bare (100) face of TiN, H2 adsorbed on a full inhibitor layer of (dimethylamino)dimethyl(octyl)silane (bound by SiMe2(nOct)(NMe2) → SiC12H28N* + ½ H2; 1.1 per nm²), simulation cell cross-section 1.78 nm²
functional: optB88-vdW//r2SCAN+rVV10
remark: r2SCAN+rVV10 missed its lab check on layers' densities and losses; the reference surface relaxed to a lower form
molecular adsorption energy, E(surface + molecule) − E(surface) − E(molecule): -0.03 eV

Ru(0001) (clean surface), tricarbonyl(1,3-cyclohexadiene)ruthenium adsorbed, simulation cell cross-section 1.01 nm²
functional: r2SCAN+rVV10
shortest Ru(molecule)–Ru(surface) distance: 2.76 Å

a-HfO2 with an OH site density of 6.7 sites/nm², reaction [C6H6N]* + Hf(OiPr)4 → OiPr* + [C6H6N]Hf(OiPr)3 (Hf(OiPr)4 = tetraisopropoxohafnium) at a full inhibitor layer of aniline (bound by aniline + OH* → C6H6N* + H2O; 4.2 per nm²), less one molecule per cell,, simulation cell cross-section 1.19 nm²
functional: optB88-vdW//r2SCAN+rVV10
remark: not checked against measurements; one patch of a glass that a learned potential made; the separated products may be too high
ΔE_rxn (separated reactants → separated products): 0.21 eV

a-SiO2 with an OH site density of 4.1 sites/nm², reaction O-H* + LaCp3 → O-La(C5H5)2* + CpH (LaCp3 = tris(cyclopentadienyl)lanthanum) at a full inhibitor layer of (dimethylamino)trimethylsilane (bound by SiMe3(NMe2) + H* → SiC3H9* + C2H7N; 2.8 per nm²), simulation cell cross-section 1.45 nm²
functional: optB88-vdW//r2SCAN+rVV10
remark: not checked against measurements; a spectator ligand has slipped on or left its metal; one patch of a glass that a learned potential made; the slab has a lower form
energy of the transition state with respect to the separated reactants: 1.78 eV
shift of the transition-state energy by the inhibitor, inhibited less uninhibited surface, each at its best site: 2.91 eV
energy change of reaction from isolated reactants to adsorbed products: 1.29 eV

W(110) (clean surface), reaction Ta(NtBu)(NMe2)3 → C10H26N4Ta* + H* (by C-H scission; Ta(NtBu)(NMe2)3 = (tert-butylimido)tris(dimethylamido)tantalum) at a full inhibitor layer of aniline (bound by aniline → C6H6N* + ½ H2; 2.7 per nm²), less one molecule per cell,, simulation cell cross-section 1.48 nm²
functional: optB88-vdW//r2SCAN+rVV10
remark: not checked against measurements; its electronic state is in doubt
transition-state energy relative to the adsorbed state: 0.83 eV

Cu(111) (clean surface), reaction Ru(EtCp)2 → C14H17Ru* + H* (by C-H scission; Ru(EtCp)2 = bis(ethylcyclopentadienyl)ruthenium) at a full inhibitor layer of 1-hexene (bound by BuCHCH2 → C6H11* + ½ H2; 2.7 per nm²), cell footprint 1.48 nm², gas pressure set to 10 Pa
functional: transition-state theory on optB88-vdW//r2SCAN+rVV10
remark: not checked against measurements; an unconfirmed saddle; with estimated vibrations
Arrhenius activation energy of the reaction from the adsorbed state at 250 °C: 1.54 eV
log10 of the surface reaction rate constant relative to the adsorbed state, k in s⁻¹, T = 250 °C: -1.0
log10 of the backward rate constant (s⁻¹) at 250 °C: 7.5
log10 of the reactive uptake coefficient at 250 °C: -9.7